Calculations on perovskite NdGaO3 (stress-free, space group Pnma) with r2SCAN+rVV10 (remark: not checked against measurements) yield an average bond length d$_{av}$ of Nd of 2.491 Å, a shortest Nd bond length of 2.358 Å, a CN_eff(Nd) of 7.6, a greatest distance of any Nd atom from its ideal site of 0.25 Å, an average bond length d$_{av}$ of Ga of 1.981 Å and a shortest Ga bond length of 1.976 Å.